TiZrPb$_{2}$O$_{6}$ in R3m, #160, Ni$_{Zr}$ defect; r2SCAN with HSE06 band edges (remark: less sure for a partly filled d or f shell; the host's gap is unsure; this method missed its lab check); transition level ε(0/2-) measured from the VBM 1.02 eV; transition level ε(0/2-) measured down from the CBM 2.85 eV; transition level ε(2-/4-) measured from the VBM 3.30 eV; transition level ε(2-/4-) measured down from the CBM 0.58 eV
bare (101) surface of anatase TiO$_{2}$, C atom (bonded to 2 H, O and C) of intact adsorbed EtOH, adsorption density 0.86 nm⁻²; r2SCAN ΔSCF on r2SCAN+rVV10 geometries; BE(C 1s) relative to E$_{vac}$ of the surface prior to adsorption (single-line experimental calibration) 292.16 eV
α-Al2O3 in R-3c, Cl on O's site next to Y on Al's site, charge +2, spin 1/2, about C1 symmetry, nucleus: O with 3 Al at 1.86 to 1.94 Å and 1 Y at 2.09 Å, 2.2 Å from the atom with the most spin; r2SCAN on HSE06 geometries (remark: in a test radical the isotropic part was over 25% off the all-electron value); ¹⁷O Fermi contact term -55.9 MHz; anisotropic ¹⁷O hyperfine coupling constant b (A∥ = a + 2b) -32.3 MHz
c-In$_{2}$O$_{3}$, nearest-neighbor V$_{In}$–Ti$_{In}$ pair, In sites with 6 O ligands, mean bond length 2.18 Å, and 6 O ligands, mean bond length 2.19 Å, net spin moment 1 μB when the charge is -1 and 0 μB when it is -2, metastable geometry at charge -1; DD-r2SCAN (remark: one charge is never the lowest (negative U); the host also self-traps holes; such values missed their lab check); vertical photoluminescence energy for hole capture at charge -2 0.93 eV; vertical valence-band-to-defect transition energy, initial charge -1 3.26 eV
abstraction Ta(CH$_{3}$O)$_{5}$(g) + F(g) → Ta(CH$_{3}$O)$_{4}$(HCHO)(g) + HF(g); ωB97X-D3(BJ); Ta Hirshfeld charge (first product) 0.88 e; F-H distance (new bond, second product) 0.93 angstrom; MBO(F–H) for the new bond in the second product 0.97; F Hirshfeld charge (product 2) -0.22 e
reaction Si$_{3}$H$_{8}$* → SiH$_{3}$SiHSiH$_{3}$* + H* on Si-terminated PtSi(011) (axes b < a < c) precovered with 15.8 Si per nm², A = 1.58 nm²; harmonic transition-state theory on RPBE//rev-vdW-DF2 (remark: the surface itself rearranges; the layer rearranges into a lower form than its reference; an adsorbed state may be short-lived; the search may have missed a lower arrangement of the layer); log10 of the reverse rate constant in s⁻¹ at 300 °C, per site at unit coverages -3.8
(001) facet of monoclinic HfO$_{2}$ hydroxylated to 7.6 bridging OH sites per nm², band of the antisymmetric Hf-O stretch of O bonded to two Hf and Mo (mixed with the skeletal bend at Mo bonded to Cl and five O; skeletal bend at Hf bonded to seven O; one mode per cell) at the reacting site after the step O-H* + MoO2Cl2 → O-MoO2Cl* + HCl, simulation cell of 1.1 nm²; PBEsol (remark: not checked against measurements; the product may have lower forms; less sure, as it couples to atoms that were held); IR intensity per cell with the field normal to the surface 53 km/mol
bare Cu(111), P atom (bonded to 3 N, and to Cu of the surface) of intact adsorbed P(NMe2)3, coverage 1.14 per nm²; r2SCAN+rVV10; shortest P-N bond distance 1.68 angstrom; max. P-N bond distance 1.71 angstrom; r(P_ads–Cu_surf) 2.30 angstrom; height z (z = 0 at the top heavy atom of the adsorbate-free surface) 2.6 angstrom
amorphous phase of In-Ga-Zn-O with 2:3:1 cation stoichiometry, O atom (bonded to 2 In, 1 Ga and 1 Zn; to 1 In, 1 Ga and 1 Zn without the defect; 3.53 Å from the defect) at interstitial H (charge -1; as a hydroxyl; nearest metals Zn at 2.4 Å, Ga at 2.6 Å, In at 2.7 Å, In at 2.8 Å and Ga at 3.0 Å); r²SCAN (remark: not checked against measurements; a learned potential made the glass; it may ionize in a larger cell; metals trap two of the electrons, and in HSE06 such forms are almost never as stable as charge +1; without the cell's charged background, about 0.2 eV higher per unit of positive charge; with the core hole its sign may differ); initial-state oxygen 1s core-electron binding energy minus its mean value in the film without defects -0.03 eV; O 1s BE shift (initial state only, same atom, defective minus pristine) -0.02 eV
gas-phase dissociation W(CO)5(NMe3)⁺ → W(CO)5⁺ + NMe3; ωB97M-V//ωB97X-D3(BJ) (remark: not checked against measurements; far from the other functionals); fragmentation energy at 0 K 2.41 eV
La,V-codoped polar orthorhombic Hf$_{0.5}$Zr$_{0.5}$O$_{2}$ (Pca2₁) with 9.38% La and 9.38% V on the cation sites, fully relaxed, single Hf$_{13}$Zr$_{13}$La$_{3}$V$_{3}$O$_{64}$ SQS; r2SCAN+rVV10 (remark: not checked against measurements; the polar phase is strongly distorted); a lattice parameter 5.384 angstrom; unit-cell edge b 5.069 angstrom; lattice parameter c 5.117 angstrom
adsorbate-free NiO(100), reaction Ni* + 2 HCl(g) + 2 pyridine(g) → Ni vacancy holding 2 H + NiCl2(py)2(g) (py = pyridine) at a top Ni atom (originally bonded to 5 O), cell area 1.38 nm²; RPBE//r2SCAN+rVV10 (remark: not checked against measurements; a structure isn't fully relaxed; another spin state is close in energy); overall reaction energy per atom removed -1.55 eV
perovskite SrHfO$_{3}$ supercell of 8 formula units with 2 Hf replaced by In and 1 O removed, most stable configuration found, stress-free, Pm symmetry; PBEsol (remark: not checked against measurements); softest optical mode frequency at Γ (39 atoms per cell, LO-TO splitting not included) 61 cm-1; Gamma-point frequency of the top optical branch (39-atom cell, nonanalytic term omitted) 795 cm-1
amorphous In-Ga-O with In:Ga = 1:2, O atom (neighbours Ga at 1.85 Å (which has 4 O), Ga at 1.89 Å (5 O), In at 2.28 Å (6 O)), pristine, quenched model 1, 1 eV broadening, energies calibrated against the measured ZnO peak; r2SCAN with a full core hole (remark: such values missed their lab check; a learned potential made the glass); photon energy at which the O K-edge absorption cross section first reaches 0.25 Mb 532.29 eV; O K-edge XAS intensity-weighted average energy (IWAE, 528–548 eV) 538.51 eV; energy of the 1st of 2 peaks in the oxygen K-edge X-ray absorption spectrum 534.1 eV; photon energy of O K-edge absorption peak 2 of 2 538.5 eV
bare Si(100)-p(2×2) with buckled dimers, reaction SiH3(NiPr2) → SiH3* + NiPr2* (dissociative adsorption), simulation cell of area 1.18 nm²; HSE06-D3(BJ)//r2SCAN+rVV10 (remark: not checked against measurements); energy change on reactant adsorption (adsorbed minus separated) -1.52 eV; reaction energy from separated reactants to product at the most stable site found -2.86 eV
CH$_{3}$O adsorbate on Ru(10$\bar{1}$5) precovered with acetylacetonate (acac) at an areal density of 1.8 nm⁻², 1.69 nm² cell, acac: acetylacetonate; rev-vdW-DF2; net Bader charge of the adsorbate -0.47 e; change in surface work function after adsorption 0.17 eV; harmonic ν$_{max}$ of the adsorbate 2991 cm-1
adsorbed AlI$_{3}$ on the Al-terminated ZrAl$_{3}$(110) slab in the D0₂₃ structure; rev-vdW-DF2 (remark: some starts fell apart, so it may be short-lived); change in zero-point vibrational energy (ZPVE) upon adsorption 0 eV; net Bader charge of the adsorbate -1.17 e; work function change upon adsorption at one adsorbate per 1.47 nm² 0.32 eV; harmonic ν$_{max}$ of the adsorbate 270 cm-1
Zn-on-In substitutional defect near the amorphous HfO$_{2}$/amorphous In$_{2}$O$_{3}$ heterointerface, a-In$_{2}$O$_{3}$ side of interface 1, d = 3.1 Å; HSE06 (remark: one site in one model; a metastable level; the glass itself may hold the carrier; includes a wider rearrangement of the stack; this method missed its lab check); E(0/-1) − E$_{V}$, with E$_{V}$ of amorphous In$_{2}$O$_{3}$ 0.92 eV
vacuum-separated Hf$_{0.5}$Zr$_{0.5}$O$_{2}$ (001) slab containing 6 cation planes and constructed from the tetragonal structure (space group P42/nmc), 3.6 x 3.6 x 5.2 Å reference cell for hkl, interleaved Hf and Zr planes, uncovered surfaces; r2SCAN+rVV10 (remark: not checked against measurements; it may have no barrier to the lower form; only metastable); E$_{surf}$ (mean of both faces) 1.7 J m⁻²; ΔE vs. bulk monoclinic (P21/c) 548.5 meV per cation; ΔE above the lowest-energy configuration found for the same film 34 meV per cation; abs(E$_{vac}$(top face) − E$_{vac}$(bottom face)) 0.00 eV
CuAu-I ordered In$_{0.5}$Ga$_{0.5}$As, Te$_{As}$ defect, ordered phase of the alloy, minimum-energy defect configuration at each q; HSE06 (remark: not checked against measurements); Ω$_{rel}$ for q = +1 with E$_{F}$ at the valence-band maximum 14.9 Å^3; ΔV$_{rel}$ (q = +1, E$_{F}$ = E$_{C}$) 31.5 Å^3; dΔE_f/dε for (001) in-plane biaxial strain (positive in tension), q = +1, ε$_{F}$ = 0 at the VBM -97 meV/%; min ∂E$_{form}$/∂ε for uniaxial stress along tetragonal [100], tension positive, minimum taken over orientations, charge state q = +1, ε$_{F}$ = VBM -56 meV/%; formation energy change per unit tensile strain under uniaxial stress along [100] (tetragonal axes), highest value over orientations, q = +1, E$_{F}$ at the valence band maximum -39 meV/%
gaseous MnMe(CO), name: carbonyl(methyl)manganese; G0W0@ωB97X-D3(BJ)//ωB97X-D3(BJ) (remark: not checked against measurements; a structure keeps a stray imaginary mode); IE of occupied level 1, numbered from the top with degenerate levels merged 6.8 eV; IE of occupied level 2, numbered from the top with degenerate levels merged 9.2 eV; IE of occupied level 3, numbered from the top with degenerate levels merged 9.5 eV; IE of occupied level 4, numbered from the top with degenerate levels merged 10.5 eV; IE of occupied level 5, numbered from the top with degenerate levels merged 10.6 eV; IE of occupied level 6, numbered from the top with degenerate levels merged 11.2 eV
gaseous Ti(NH2)3, name: triamidotitanium; binary-encounter-Bethe (BEB) theory on Hartree-Fock orbitals with an ωB97M-V threshold (remark: not checked against measurements); maximum total EI cross section 11.7 Å²
reaction Ir(EtCp)(CO)2* → Ir(CO)2* + (EtCp)* on Ir(111) precovered with 5.6 NH per nm², A = 1.61 nm²; r2SCAN+rVV10//rev-vdW-DF2 (remark: the same calculation in rev-vdW-DF2 missed its lab check on clean surfaces' barriers; the layer rearranges into a higher form than its reference, and a lower one may exist; an adsorbate's ring lies on the surface, and has nearly left its metal; the layer has a lower arrangement that the search missed; the barrier may be too high, as the path starts above the reactants' lowest state; the search may have missed a lower arrangement of the layer; no saddle, and the path may rise further); maximum energy along the proposed reaction path, relative to the adsorbed reactant 0.90 eV
amorphous Ga-Zn-O with Ga:Zn = 1:1, O atom (of a hydroxyl; neighbours Ga at 1.86 Å (which has 4 O), Zn at 1.95 Å (4 O); H at 0.973 Å; 0.97 Å from the defect) at interstitial H (charge +1; as a hydroxyl; nearest metals Ga at 2.4 Å, Zn at 2.6 Å, Zn at 2.9 Å, Ga at 3.2 Å and Zn at 3.2 Å); HSE06 on r2SCAN geometries (remark: such values missed their lab check; a learned potential made the glass; includes a lasting rearrangement of the glass); ¹⁷O quadrupolar coupling constant C_Q 7.53 MHz; η$_{Q}$ 0.75
SiH(NMe2)3 adsorbed on fluorinated bixbyite Y2O3(111), with 3.1 bridging F per nm², molecular adsorption, coverage 0.52 nm⁻²; r2SCAN+rVV10 (remark: not checked against measurements); binding energy to the surface (negative if bound) -1.41 eV
MoO2Cl2 adsorbed on bare InAs(110), coverage 0.64 per nm², intact; HSE06-D3//r2SCAN+rVV10 (remark: the same calculation in r2SCAN+rVV10 missed its lab check); binding energy to the surface (negative if bound) -1.62 eV
baddeleyite (ZrO$_{2}$), Ni$_{i}$ defect, charge state +2, free-carrier scattering neglected, defect concentration 1 × 10²⁰ cm⁻³, directionally averaged; HSE06 (partly with r2SCAN force constants) + T-matrix and Boltzmann transport (remark: the same calculation in r2SCAN missed its lab check on dopants that give free carriers; the defect's scattering is probably a little low; the host's anharmonic force constants fit less well than usual); lattice thermal conductivity (T = 300 K, boundary mean free path Λ$_{b}$ = 20 nm) 4.62 W/m-K; lattice thermal conductivity (T = 300 K, boundary mean free path Λ$_{b}$ = 100 nm) 6.64 W/m-K; lattice thermal conductivity (T = 300 K, boundary mean free path Λ$_{b}$ = 1000 nm) 8.66 W/m-K
Si$_{0.75}$Ge$_{0.25}$(001) channel strained to Si with HfO$_{2}$/SiO$_{2}$ as gate dielectric, O atom (bonded to 2 Si at 1.62 to 1.63 Å with an angle of 149°; 2.7 Å from the defect's centre; at the Si0.75Ge0.25/SiO2 interface at the channel's lower face) at a Si dangling bond (backed by two Ge and one O) with added CH3 (charge 0; 1.1 Å into the amorphous SiO2 from the Si0.75Ge0.25/SiO2 interface at the channel's lower face) in a stack; r2SCAN ΔSCF on HSE06 geometries (remark: atoms' shifts narrowly missed their lab check; one small model of the interface; the alloy is an ordered stand-in); E$_{B}$(O 1s) − mean E$_{B}$(O 1s, interior of defect-free a-SiO$_{2}$ on the upper channel face) -1.28 eV
a-In-Ga-Zn-O (In:Ga:Zn = 4:2:3) containing an O_i defect, at a site where it rests at charge 0 as a peroxide ion, with O bonded to In at 2.14 Å, In at 2.25 Å, In at 2.34 Å, and O bonded to In at 2.15 Å; HSE06 (remark: a learned potential made the glass; not checked against measurements, and a related check on crystals missed; a single hole may be bound too weakly; one site in one model); transition level ε(0/-) measured down from the CBM 0.23 eV; transition level ε(0/-) measured from the VBM 1.97 eV
wurtzite AlN, Ni$_{Al}$ defect, charge -2, spin 1/2, about Cs symmetry, nucleus: Al with 4 N at 1.88 to 1.89 Å, 5.06 Å from the atom with the most spin; PBEsol on HSE06 geometries; quadrupole coupling constant C$_{Q}$(²⁷Al) -0.45 MHz; spin-up minus spin-down electron count in the atom's Voronoi cell 0.002 electrons
amorphous Ga-Zn-O with Ga:Zn = 5:1, O atom (bonded to 3 Ga; 2.71 Å from the defect) at an O vacancy with one H 4.0 Å away (charge +1; as H on metal; the missing O was bonded to 3 Ga; the metals nearest to the vacant site are Ga at 1.7 Å, Ga at 2.1 Å, Ga at 2.4 Å, Ga at 3.0 Å and Ga at 3.4 Å); LAK on r2SCAN geometries (remark: such values missed their lab check; a learned potential made the glass; includes a lasting rearrangement of the glass); ¹⁷O quadrupolar coupling constant C_Q 5.15 MHz
ordered In$_{0.25}$Al$_{0.75}$As in P$\bar{4}$3m, #215, Si$_{In}$ defect, chemically ordered alloy; r2SCAN with HSE06 band edges (remark: a charge may not be stable; a further charge may be stable; this method missed its lab check); most positive stable charge 1 e; minimum stable charge q$_{min}$ -1 e